Computed values

Compound & Space group & Case & Functional & Remark & Result \\
\hline
Ti3Fe4P4 & Immm & Mo substituting for Ti (6-fold site), 1 in 9 & DFT-PBEsol & - & electronic density of states near the Fermi level (within about 0.4 eV) 0.700 states/eV per atom \\
LaTa$_2$Fe$_3$ & P4/mmm, #123 & (110)-oriented surface, 6.4 Å thick film & PET-OMat-S (machine-learned potential) & - & surface formation energy 1.60 J m-2 \\
Fe5Al8 & I-43m & - & DFT-HSE06 & - & electronic density of states near the Fermi level (within about 0.4 eV) 0.304 states/eV per atom; spin polarization around the Fermi energy -17.15 %; maximum atom-resolved spin moment 2.717 μB \\
MgAl$_2$Se$_4$ & I-42m, #121 & P incorporated on the Se sublattice (P$_{\mathrm{Se}}$), on 1 of 20 sublattice sites & DFT-r2SCAN & - & substitutional energy 2.03 eV \\
CaMnIrGe$_2$ & I-4m2, #119 & - & r²SCAN+rVV10 & - & V/N 17.6 Å³ per atom \\
Nb$_5$Se$_4$ & I4/m, #87 & - & DFT (LDA) & - & electronic density of states near the Fermi level (within about 0.4 eV) 0.566 states/eV per atom \\
Ba$_2$NF & R-3m, #166 & - & OFR2 & - & calculated energy gap 1.02 eV \\
MgRuNiGa & F-43m, #216 & neutral missing Ni atom (V$_{\mathrm{Ni}}$), 32-atom cell, chemical potentials of the pure elements & DFT-PBEsol & doubtful & formation enthalpy 1.21 eV \\